First-principles data

1. V2AlC (space group P63/mmc), In on C's site: r2SCAN (remark: not checked against measurements) defect formation energy of dissolved In, carbon chemical potential from diamond, In from its bulk 9.16 eV
2. aqueous-phase scission of the silicon–germanium bond in Si(GeH3)(OH)F-GeH3 (a molecular model for SiGe) by HF, 3 additional explicit water molecules, 1 M etchant, associative mechanism: PBE0-D3(BJ)/SMD//B3LYP-D4 (remark: this method missed its lab check) free energy of the pre-reaction complex with respect to the isolated reactants at 25 °C 13.7 kJ/mol, relative Gibbs free energy of TS1 (Si-F bond forming and 2 H transfers, 25 °C, separated reactants set to zero) 40.2 kJ/mol, Gibbs free energy of the first intermediate (adduct) relative to the separated reactants at 25 °C 27.9 kJ/mol, Gibbs free energy of TS2 (Si–Ge bond cleavage) relative to the separated reactants at 25 °C 64.3 kJ/mol, free energy of intermediate 2, with the bond cleaved and a new group on the centre, relative to the isolated reactants at 25 °C 42.7 kJ/mol, free energy of the product complex with respect to the isolated reactants at 25 °C -77.3 kJ/mol
3. Ga adatom on Al(111): r2SCAN+rVV10 (remark: this method missed its lab check on metal adatoms) atomic adsorption energy with respect to the isolated atom (negative means binding) -2.680 eV
4. amorphous Si2N2O terminated with 1.7 NH2, 3.4 OH and 3.4 NH groups per nm², etch step (*O)SiF3 + HF(g) + HF(g) → *OH + HF(g) + SiF4(g) (HF breaking the last Si-O back bond, with a second HF as the proton's relay; once the site has reacted with 2 HF; the site also has a dative bond to *NH2), Si centre, initial d(Si–F) = 1.64, 1.64, 1.67 Å, d(Si–N) = 1.75 Å, d(Si–O) = 1.77 Å, breaking the bond initially 1.77 Å long, 1.18 nm² cell: rev-vdW-DF2//r2SCAN+rVV10 (remark: r2SCAN+rVV10 missed its lab check on barriers; a higher saddle may lie on the way; its edge-sharing tetrahedra may be unusually reactive; one patch of a glass that a learned potential made; one site of one small amorphous model; the by-product is still bonded; the reference surface relaxed to a lower form; the relay never takes the proton; the surface is metastable, as it has a lower form) reverse activation barrier with respect to the adsorbed final state 1.40 eV
5. gaseous Ti(C5Me5)H3, name: trihydrido(pentamethylcyclopentadienyl)titanium: binary-encounter-Bethe (BEB) theory on Hartree-Fock orbitals with an ωB97M-V threshold (remark: not checked against measurements) total electron-impact ionization cross section at 10 eV 0.574 Å², total electron-impact ionization cross section at 12 eV 1.65 Å², total electron-impact ionization cross section at 15 eV 4.01 Å², total electron-impact ionization cross section at 20 eV 10.0 Å², total electron-impact ionization cross section at 30 eV 18.9 Å², total electron-impact ionization cross section at 50 eV 26.3 Å²
6. I transfer to the surface (TaI5* → TaI4* + I*) on the Si-terminated TaSi2(10-12) slab with a preadsorbed H layer of 13.8 atoms nm⁻², A = 1.53 nm²: optB88-vdW//rev-vdW-DF2 (remark: the same calculation in rev-vdW-DF2 missed its lab check on clean surfaces' barriers; the surface itself rearranges; the layer rearranges into a higher form than its reference, and a lower one may exist) forward activation barrier from the adsorbed reactant 1.20 eV, ETS relative to the gas-phase reactant -0.26 eV
7. an Al dangling bond (backed by three N) near the interface of Si3N4 on the polar faces of Al0.25Ga0.75N, 0.7 Å into the Al0.25Ga0.75N from interface 1, the metal face, (0001), of Al0.25Ga0.75N against Si3N4, total charge 0, reaction: Al• + H2 → Al-H + H: r2SCAN (remark: one path at one site in one model; not checked against measurements) reaction energy ΔEr with non-interacting reactants and non-interacting products 1.02 eV
8. indium monophosphide (space group F-43m), P-site O impurity at the Lomer edge dislocation with In core, Burgers vector 1/2⟨110⟩, line along ⟨110⟩, glide plane (001), core structure: 5/7 ring, one defect per 16.7 Å of line: r2SCAN (remark: the crystal between the cell's cores is strongly sheared) distance between O and its closest neighboring atom at the core, charge +1 2.18 angstrom, Loewdin partial charge of the oxygen atom at the dislocation core, for overall defect charge +1 -0.72 e, distance of the lowest-energy site from the dislocation core centre, charge state +1 4.0 angstrom, excess Voronoi volume of its most stable site in the clean dislocation core, for charge state +1 -5.5 %